Simulation summary

H loss from cyclo[CCHCHCHCHCH]* to the surface, giving cyclo[CCCHCHCHCH]* + H*, on Ir(111) by RPBE//rev-vdW-DF2 => activation barrier from the adsorbed reactant 0.51 eV
adsorbate-free Rh (111) facet, surface Rh atom (bonded to 9 Rh, and to F of the adsorbate; level with the adsorbate-free surface's top heavy atom; one of 2 alike) beside intact adsorbed TaF5, adsorbate coverage of 1.01 per nm² by r2SCAN ΔSCF on r2SCAN+rVV10 geometries (remark: its lab check passed, but had no case like this) => core-level Rh 3d5/2 binding energy (from the Fermi level, calibrated to one measured line) 306.98 eV, core-level Rh 3d5/2 binding-energy shift (relative to the substrate's own line) -0.24 eV, initial-state part of the Rh 3d5/2 shift (relative to the substrate's own line) -0.27 eV, final-state (screening) part of the Rh 3d5/2 shift (relative to the substrate's own line) 0.03 eV
the gas-phase dissociative ionization e⁻ + In(CF3)3 → In(CF3)2⁺ + CF3 + 2 e⁻ by B2GP-PLYP-D3(BJ)//ωB97X-D3(BJ) (remark: not checked against measurements) => thermochemical threshold energy at 0 K 10.00 eV
In2O3 with an amorphous structure, O atom (bonded to 3 In; 3.82 Å from the defect) at interstitial H (charge -1; as a hydroxyl; nearest metals In at 2.6 Å, In at 2.7 Å, In at 3.0 Å, In at 3.1 Å and In at 3.2 Å) by DFT-r2SCAN (remark: not checked against measurements; a learned potential made the glass; it may ionize in a larger cell; metals trap two of the electrons, and in HSE06 such forms are almost never as stable as charge +1; includes a lasting rearrangement of the glass; without the cell's charged background, about 0.2 eV higher per unit of positive charge; with the core hole its sign may differ) => initial-state O 1s binding-energy shift (relative to its element's mean in the defect-free film) -0.19 eV, initial-state O 1s binding-energy shift (relative to the same atom without the defect) 0.36 eV
alpha-Si3N4 (P31c), Se on N's site, on the 6c site with 3 Si neighbours at a mean 1.73 Å, with the pure elements as reservoirs by r2SCAN with HSE06 band edges (remark: not converged with the cell's size; not checked against measurements) => formation energy with Fermi level in mid gap 5.70 eV, most stable charge with Fermi level in mid gap 1 e
free sheet of graphene, one impact of a neutral 35 eV Ar atom, impact along the surface normal, target point offset 0.1 Å from the center of the largest top-layer opening, initial lateral distances 1.32 and 1.36 Å to top C atoms, substrate temperature 0 K, depths referenced to the highest host atom, positive inward by r2SCAN molecular dynamics (remark: one trajectory, not a mean) => kinetic energy of the slab (at 1 fs) 0.00 eV, kinetic energy of the slab (at 6 fs) 0.00 eV, kinetic energy of the slab (at 11.1 fs) 0.08 eV, kinetic energy of the slab (at 16.8 fs) 1.86 eV, kinetic energy of the slab (at 19.7 fs) 4.49 eV, kinetic energy of the slab (at 31.8 fs) 16.77 eV
perovskite BaTiO3 with 2 Al for Ti and 1 O vacancy in 8 formula units, lowest arrangement found, stress-free, space group P4mm by r2SCAN+rVV10 (remark: not checked against measurements) => share of O in the valence band edge 0.99, share of Ti in the conduction band edge 0.92, share of O in the conduction band edge 0.07
the gas-phase dissociative ionization e⁻ + RhHF2 → RhHF + F⁺ + 2 e⁻ by r2SCAN-D4//ωB97X-D3(BJ) (remark: not checked against measurements) => thermochemical threshold energy at 0 K 21.83 eV
reaction intermediate (RhH(CO)4 + SiH2 → Rh(SiH3)(CO)4, insertion, gas phase), on the singlet surface, new bonds made with the old ones still present by ωB97M-V//ωB97X-D3(BJ) (remark: not checked against measurements) => enthalpy at 298 K relative to the separated reactants -48.1 kJ/mol
Cl atom loss from gaseous TaHCl to form TaH by B2GP-PLYP-D3(BJ)//ωB97X-D3(BJ) (remark: not checked against measurements; includes a large, rough spin-orbit shift; a ground state's spin is unsure) => bond dissociation energy at 0 K 4.82 eV
fluorite-type NbH2 (Fm-3m), after r2SCAN structural relaxation by PBEsol + Boltzmann transport with a constant mean free path (remark: the same calculation in r2SCAN missed its lab check) => ordinary weak-field Hall coefficient at 295 K (negative if electron-like) -1.34 ×10⁻¹⁰ m³/C
adsorbate-free W(110) against non-crystalline Si3N4 with 4.3 NH2 and 4.3 NH per square nanometre, initial uptake of Mo(CO)6 after the inhibitor 1,2,4-triazole (100 Pa; a full layer wherever it stays), at 10 Pa precursor by transition-state theory on rev-vdW-DF2//r2SCAN+rVV10 (no better than guessing on published processes) (remark: this method missed its lab check on sticking probabilities; first steps on ideal surfaces, not a film's selectivity; one patch of a glass that a learned potential made; the limits are for a further step that takes 1 s or no time; the slab has a lower form; this approach missed its lab check on selectivity; uptake on W(110) may be too high) => lower limit of log10 of the uptake rate on W(110) over that on Si3N4 (250 °C) 8.9, lower limit of log10 of the uptake rate on W(110) over that on Si3N4 (350 °C) 7.9, upper limit of log10 of the uptake rate on W(110) over that on Si3N4 (250 °C) 11.3, upper limit of log10 of the uptake rate on W(110) over that on Si3N4 (350 °C) 9.3
product complex of the vapor-phase ligand redistribution MoO2Cl2 + Al(C2H5)3 → MoO2(C2H5)Cl + Al(C2H5)2Cl, 2S+1 = 1 by ωB97X-D3(BJ) => entropy at 298 K and 1 bar relative to the separated reactants -195.4 J/(mol K), O-Al distance (additional bond between the two reactants) 1.89 Å, O-Al Mayer bond order (additional bond between the two reactants) 0.58, total Hirshfeld charge on the first reactant's atoms -0.06 e
substitutional nitrogen at the O site in the 180° polarization domain wall lying on (010) in Pca2_1 HfO2, tetragonal order retained and polar layers in registry across the DW, defect charge -1, site (0.25, 0.75, 0.25) of the nonpolar reference cell, O site coordination 3, 1 defect/53 Å² of DW by LDA on r2SCAN+rVV10 geometries (remark: not checked against measurements; the wall is held partway through a step, so it depends on the defects' spacing; uncorrected for its images' field, which can attract the wall) => binding energy to the wall (positive if they attract) 0.265 eV
reaction MoHCp(CO)2* → MoH(CO)2* + (Cp)* on Mo(110) by rev-vdW-DF2 (remark: a lower path, on which other bonds change too, may exist; DFT didn't follow the whole path) => Mo-C distance in the transition state (breaking bond) 2.29 Å, magnitude of the transition state's imaginary frequency (rigid slab) 115 cm-1, net Bader charge on the adsorbate in the transition state -2.54 e, zero-point correction to the forward barrier -0.14 eV
AlLaSi2 (P-3m1), after r2SCAN structural relaxation by DFT-r2SCAN => product ρλ of resistivity and mean free path (constant mean free path, along a) 16.8 ×10⁻¹⁶ Ω m², product ρλ of resistivity and mean free path (constant mean free path, along c) 135 ×10⁻¹⁶ Ω m², product ρλ of resistivity and mean free path (constant mean free path, from the conductivity's mean over directions) 23.8 ×10⁻¹⁶ Ω m²